1. corundum-type gallia, B interstitial defect (B(i)), each chemical potential set to the energy per atom of the pure element: r2SCAN with HSE06 band edges (remark: a lower state may be missing; not checked against measurements) formation energy with the Fermi level at midgap -2.25 eV, most stable charge state with the Fermi level at midgap 3 e
2. monoclinic zirconium oxide (P2_1/c), Cl substitutional on O complexed with a N substitutional on O (Cl(O)–N(O)), charge-state-specific ground-state geometry: DFT-HSE06 (remark: the supercell may bias an open shell's anisotropy; unreliable, as a carrier is only weakly bound; not checked against measurements) biaxial strain coefficient of the formation energy ((001) plane, tensile strain positive) in charge state -1, Fermi energy at the valence-band maximum -304 meV/%, slope of defect formation energy vs. tensile strain, uniaxial stress along [100], charge -1, Fermi level at the valence band edge -65 meV/%
3. inward hopping of B atoms at the CoSi(100) surface with Co/Si termination, B areal density 1.3 nm⁻², initial state: most stable surface site, final state: most stable subsurface site no deeper than 2.15 Å: RPBE + harmonic transition-state theory on rescaled rev-vdW-DF2 geometries and vibrations (remark: not checked against measurements; run without spin, though it may be magnetic) common logarithm of the first-order rate constant (s⁻¹) at 200 °C 6.5, common logarithm of the first-order rate constant (s⁻¹) at 300 °C 7.6, common logarithm of the first-order rate constant (s⁻¹) at 400 °C 8.4
4. bare C54-TiSi2(001) slab, reaction Ru(tmm)(CO)3 → Ru(tmm)(CO)2* + CO* (Ru(tmm)(CO)3 = tricarbonyl(trimethylenemethane)ruthenium) at a full inhibitor layer of acetylacetone (enol) (bound by Hacac → C5H7O2* + H*; 2.6 per nm²), 1.57 nm² surface unit cell: optB88-vdW//r2SCAN+rVV10 (remark: not checked against measurements; other bonds change too; the inhibitors move aside, over an unknown barrier; the slab has a lower form) reaction energy from the separated reactants to the adsorbed products 1.53 eV
5. amorphous SiO2 with 4.1 OH per nm², reaction C7H18NO2Si* + H* → C3H9N + C4H10O2Si* at a full inhibitor layer of (3-aminopropyl)triethoxysilane (bound by APTES + H* → SiC7H18NO2* + C2H6O; 1.4 per nm²), 1.45 nm² cell: optB88-vdW//r2SCAN+rVV10 (remark: r2SCAN+rVV10 missed its lab check on layers' densities and losses; one patch of a glass that a learned potential made; the slab has a lower form) reaction energy to the adsorbed products 0.67 eV, ΔE_rxn to the separated products 1.38 eV, byproduct desorption energy, E_des 0.71 eV
6. amorphous In-Ga oxide (In:Ga = 1:5), O atom (bonded to 1 In and 2 Ga; 3.37 Å from the defect) at an O vacancy (charge 0; the missing O was bonded to 4 Ga; nearest metals Ga at 1.3 Å, Ga at 1.6 Å, Ga at 2.3 Å, Ga at 2.3 Å and Ga at 3.4 Å): DFT-r2SCAN (remark: such values missed their lab check; a learned potential made the glass) ¹⁷O quadrupole coupling constant (C_Q) 7.01 MHz, EFG asymmetry parameter η 0.12
7. sinoite (disilicon dinitride oxide), Si-site vacancy complexed with a H interstitial defect (V(Si)–H(i)), C1 geometry, q = -3: RPBE at r2SCAN's lattice length of the defect's H-O bond 1.013 Å, H···N distance from the defect H atom to the nearest acceptor it points toward 1.81 Å
8. cyclo[C(C(CH3)2)CHCHC(CH2)CHCH](ads) + O(ads) → cyclo[C(C(CH2)(CH3))CHCHC(CH2)CHCH](ads) + OH(ads) on Ru(0001): rev-vdW-DF2 (remark: not checked against measurements) ΔE_rxn (species adsorbed separately) 0.24 eV
9. cobalt disilicide (Fm-3m), C1 fluorite lattice, fully relaxed shear along [110] on the (001) plane: DFT-r2SCAN (remark: past the first instability in r2SCAN) normal strain εn across the shear plane at γ = 14% -1.4 %
10. pseudomorphic Hf/Mg(0001): r2SCAN+rVV10 (remark: this method missed its lab check on wetting) formation energy per atom of monolayer 1 relative to the unstrained bulk metal (negative = wetting) 1.08 eV, energy per atom to add ML 2, referenced to strain-free bulk metal -0.28 eV, energy per atom to add ML 3, referenced to strain-free bulk metal 0.13 eV, change in surface energy on adding the first monolayer, relative to the bulk metal 1.98 J/m², monolayer binding energy per adatom, relative to atoms in vacuum, for the first ML (> 0 if bound) 5.61 eV, energy per film atom to move the first monolayer from on top of the substrate to just below its top layer -0.58 eV
11. the gas-phase dissociative electron attachment e⁻ + TiH2F2 → TiH2F⁻ + F: CCSD(T)//ωB97X-D3(BJ) (remark: not checked against measurements) thermochemical threshold Eth(0 K) 5.11 eV
12. clean 2×1 surface of pseudomorphic Si0.75Ge0.25(001) with the Si in-plane lattice parameter (in-plane strain −1.0%), reaction Si2H6(g) → Si2H5* + H* (dissociative adsorption; Si2H5 goes to the Ge atom and H to the Si atom) at the two atoms of one dimer (bare Si and bare Ge), surface cell area 2.36 nm²: transition-state theory on rev-vdW-DF2//r2SCAN+rVV10 (remark: r2SCAN+rVV10 missed its lab check on barriers; one random arrangement of the alloy) log₁₀ of the first-order rate constant for reaction from the adsorbed state, in s⁻¹, at 800 °C 9.9, log₁₀ of the first-order rate constant for reaction from the adsorbed state, in s⁻¹, at 1000 °C 10.2
13. monoclinic hafnium dioxide, Sn substitutional on Hf complexed with a N interstitial defect (Sn(Hf)–N(i)), net charge -3, at the O lattice position having 3 Hf atoms 2.04 to 2.14 Å away: DFT-r2SCAN (remark: such values missed their lab check) initial-state shift in O 1s core-electron binding energy (ΔCEBE) from its perfect-crystal value, for a single atom 3.2 Å from the defect center -0.65 eV, initial-state shift in O 1s core-electron binding energy (ΔCEBE) from its perfect-crystal value, for a single atom 3.3 Å from the defect center -0.76 eV, initial-state shift in O 1s core-electron binding energy (ΔCEBE) from its perfect-crystal value, for a single atom 3.5 Å from the defect center -0.83 eV, initial-state ΔEB(O 1s), defective minus perfect crystal, for a single atom 3.7 Å from the defect centre (lower signed value of 2 site types there) -0.53 eV, initial-state ΔEB(O 1s) w.r.t. perfect crystal (one atom at r = 3.7 Å from defect center, higher-valued of 2 site types at this r) -0.18 eV, initial-state shift in O 1s core-electron binding energy (ΔCEBE) from its perfect-crystal value, for a single atom 4.1 Å from the defect center -0.92 eV
14. interstitial H near the interface of pseudomorphic Ge on Si(001), 2.7 Å into the Si from interface 1, bonded to 1 Ge + 1 Si at charge +1, bonded to 1 Si at charge -1: HISS (remark: one site in one model; its depth differs with its charge; the same calculation in HSE06 missed its lab check) disproportionation energy U_eff for 2 D^q → D^(q+1) + D^(q−1), q = 0 -0.52 eV
15. acetylacetonate species Zn(C2H5)(acac) adsorbed on the (110) face of molybdenum, acac: acetylacetonate: r2SCAN+rVV10//rev-vdW-DF2 (remark: the same calculation in rev-vdW-DF2 missed its lab check; some starts fell apart, so it may be short-lived) E_ads (negative if bound) -3.96 eV, E_form using solid Zn and CH4, H2O and H2 gases as references 3.91 eV
16. gas-phase oxidative addition Ir(EtCp) + CH4 → IrH(EtCp)(CH3): ωB97M-V//ωB97X-D3(BJ) (remark: this method missed its lab check on transition metals' reaction enthalpies; strong spin-orbit coupling is left out) enthalpy of reaction at 298 K -213.6 kJ mol⁻¹, reaction Gibbs free energy (T = 100 °C, p = 1 bar) -154.7 kJ mol⁻¹, reaction Gibbs free energy (T = 200 °C, p = 1 bar) -138.8 kJ mol⁻¹, reaction Gibbs free energy (T = 300 °C, p = 1 bar) -123.2 kJ mol⁻¹, reaction Gibbs free energy (T = 400 °C, p = 1 bar) -107.8 kJ mol⁻¹